* tetragonal lanthanum cobalt germanide LaCoGe (P4/nmm), spins ferromagnetic: DFT (PBEsol) magnetic moment 0.1 Bohr magnetons per atom
* hexagonal Fe-Mo compound Fe2Mo (P6_3/mmc): WC (remark: doubtful) magnetic moment 0.4 Bohr magnetons per atom
* orthorhombic Mn-Fe-Co-Pd compound MnFeCo2Pd4 (Pmm2): DFT (r2SCAN) magnetic moment 1.5 Bohr magnetons per atom
* tetragonal neodymium scandium antimonide NdScSb (I4/mmm): LDA+U magnetic moment 1.6 Bohr magnetons per atom
* Cr2Ru3Sn (P4/mmm): WC magnetic moment 0.3 Bohr magnetons per atom
* tetragonal Os-Pt-Ni compound OsPt4Ni3 (I4/mmm): AM05 magnetic moment 0.2 Bohr magnetons per atom
* Cr2OTeCl2 (Pmmn), at 1 GPa: MS-B86bl magnetic moment 1.1 Bohr magnetons per atom
* orthorhombic Co-Ni-Cu compound CoNi2Cu2 (Imm2), on the lattice of RuNi2Cu2: DFT (r2SCAN) magnetic moment 0.6 Bohr magnetons per atom
* tetragonal CsRbIrCl4Br2 (I-4m2): PBEsol+SOC (remark: doubtful) magnetic moment 0.0 Bohr magnetons per atom
* monoclinic Co-Ag-Cu compound Co3Ag4Cu (P2/m), +1.5% biaxial strain in the (001) plane, other dimensions held: DFT (PBEsol) magnetic moment 0.6 Bohr magnetons per atom
* tetragonal manganese palladium silicide MnPd5Si (P4/mmm), +3.6% biaxial strain in the (001) plane, other dimensions held: TPSS magnetic moment 0.6 Bohr magnetons per atom
* orthorhombic Co-Cu compound CoCu3 (Cmcm), spins parallel: DFT (LDA) (remark: doubtful) magnetic moment 0.3 Bohr magnetons per atom